First-principles data

Calculations on a 2D slab of GeWTe3 with DFT (PBEsol) (remark: doubtful: the gap is so narrow that the bands may be crossed or inverted) yield a calculated direct band gap of 0.223 eV.
With GW (G0W0 from PBE), we obtain for KLiTe [P4/nmm] ((001) in-plane biaxial strain of +3%) a calculated direct band gap of 3.874 eV.
With DFT (PBEsol), we obtain for a 2D slab of SrBrI a calculated direct band gap of 4.489 eV.
With GFN1-xTB (tight binding), we obtain for SnGeSi12 [R3m] (remark: doubtful: the gap is so narrow that the bands may be crossed or inverted) a calculated direct band gap of 0.584 eV.
With mBJ, we obtain for Ba3HfSn2O9 [P4/mmm] ((001) in-plane biaxial strain of -1%) a calculated direct band gap of 3.556 eV.
With PBEsol+SOC, we obtain for diamond cubic Si [Fd-3m] a calculated direct band gap of 2.477 eV. When it is measured, the smallest direct gap is 3.4 eV (diamond, approximate).
With HSE06@PBE, we obtain for MoSSe [P-6m2] (uniaxial [1-100] strain of -0.8%) a calculated direct band gap of 1.396 eV.
With hybrid DFT (HSE06), we obtain for Pb2ZrSnO6 [Pmm2] a calculated direct band gap of 3.946 eV.
With DFT-LDA, we obtain for GeSiO4 [C2] a calculated direct band gap of 4.034 eV.
With DFT (PBEsol), we obtain for a 2D slab of HfSn3Se6S2 (-1.5% in-plane biaxial strain) a calculated direct band gap of 0.215 eV.
Calculations on zincblende indium arsenide [F-43m] (uniaxial [001] strain of +2%) with HSE03 yield a calculated direct band gap of 0.210 eV. In experiments on unstrained InAs (F-43m), the band gap is 0.35 eV (298 K).
Calculations on In2GaAlN4 [P-4m2] with SCAN yield a calculated direct band gap of 1.036 eV.